HfFe4Al [No. 216], spins parallel / HSE / magnetic moment 1.37 μB per atom
Fe6GaCd [No. 123] / r2SCAN+SOC / magnetic moment 1.93 μB per atom
Co2NiGe3 [No. 123] / TM / magnetic moment 0.26 μB per atom
ordered MnAl1.5Ga1.5 [No. 21] / HISS / magnetic moment 0.80 μB per atom
TiV3S5Te3 [No. 156] / rev-vdW-DF2 / magnetic moment 0.18 μB per atom
TiCoPtZn [No. 216], on the lattice of TiCoNiZn / r²SCAN / magnetic moment 0.25 μB per atom
BiCrI6 [No. 5] / DD-RSH-CAM / magnetic moment 0.38 μB per atom
ordered AmOBr0.5Cl0.5 [No. 99], +1% biaxial strain in the (100) plane / r²SCAN / magnetic moment 2.00 μB per atom
Fe5Co6Ga [Cmmm], +0.75% shear strain between [001] and [010] / HSE / magnetic moment 2.08 μB per atom
Ti2FeCo2 [No. 71], +1% uniaxial strain along [001] / GGA-PBEsol / magnetic moment 0.28 μB per atom
Ta2TiWCo8 [No. 115] / LAK / magnetic moment 1.28 μB per atom
Ag3Co3Al [R3m] / GGA-PBEsol / magnetic moment 0.50 μB per atom